crystal, symmetry, theory, remark, result
monoclinic AgCu3Hg2Sn2Te8, #5, PBEsol, -, mean bond length at the Cu site for 4-fold coordination 2.554 Å; mean bond length at the Ag site for 4-fold coordination 2.712 Å
monoclinic AgCu3S8Si2Zn2, #5, HSE06, -, mean bond length at the Cu site for 4-fold coordination 2.357 Å; mean bond length at the Ag site for 4-fold coordination 2.490 Å
monoclinic AgCd2Cu3Ge2S4Se4, #5, HSE06, -, mean bond length at the Cu site for 4-fold coordination 2.394 Å; mean bond length at the Ag site for 4-fold coordination 2.565 Å
beta-Cu2V2O7, C2/c, r2SCAN, not the ground state, mean bond length at the Cu site for 4-fold coordination 1.930 Å